First-principles data

Calculations on ordered Zr$_{0.5}$Ti$_{0.5}$Ge (#38) with LDA yield a density of states N(E) averaged over approximately E$_F$ ± 0.2 eV of 0.415 states/eV per atom and a Fermi velocity averaged over the Fermi surface of 3.802 10⁵ m/s.
Calculations on a (1 0 0) slab of CaZrAl$_2$Pb$_2$ (#107) (film 4.3 angstroms in thickness) with PBEsol (remark: doubtful) yield a density of states N(E) averaged over approximately E$_F$ ± 0.2 eV of 0.705 states/eV per atom.
Calculations on a (1 1 0) slab of AuIn$_4$ (#68) (film 11.4 angstroms in thickness) with PBE yield a density of states N(E) averaged over approximately E$_F$ ± 0.2 eV of 0.397 states/eV per atom.
With PBEsol, we obtain for MnFe3 (R-3m) (remark: doubtful) a density of states N(E) averaged over approximately E$_F$ ± 0.2 eV of 1.632 states/eV per atom and a Fermi velocity averaged over the Fermi surface of 3.080 10⁵ m/s.
With optB88-vdW, we obtain for a (111) film of Ir2P (about 10 Å thick, with Rh for the outermost Ir) a density of states N(E) averaged over approximately E$_F$ ± 0.2 eV of 0.357 states/eV per atom.
Calculations on a (0 1 0) slab of TiSi (#65) (film 8.3 angstroms in thickness) with PBE yield a density of states N(E) averaged over approximately E$_F$ ± 0.2 eV of 0.838 states/eV per atom.
Calculations on a (1 0 0) slab of TaNiAl$_2$ (#119) (film 7.5 angstroms in thickness) with revPBE yield a density of states N(E) averaged over approximately E$_F$ ± 0.2 eV of 0.763 states/eV per atom.
Calculations on HfNbC$_2$ (#187) with LDA yield a density of states N(E) averaged over approximately E$_F$ ± 0.2 eV of 0.503 states/eV per atom and a Fermi velocity averaged over the Fermi surface of 4.462 10⁵ m/s.